r²SCAN ΔSCF on r²SCAN+rVV10 geometries predicts that an F atom (bonded to 3 Zn of the surface) of reacted HF (split into F (on Zn) and H (on O)) on fluorinated hexagonal (wurtzite) ZnO(10$\bar{1}$0) with a surface F density of 11.9 nm⁻² (surface concentration Γ = 0.75 nm⁻²) (remark: not checked against measurements; the surface is metastable, as it has a lower form; other products may be lower) has a ΔBE(F 1s) vs. F bonded to H in HF(g) of -2.78 eV, an initial-state term of ΔE$_{B}$(F 1s) relative to F attached to H in HF gas of 1.08 eV and a final-state contribution to the F 1s core-level shift relative to F bonded to H in gas-phase HF of -3.86 eV.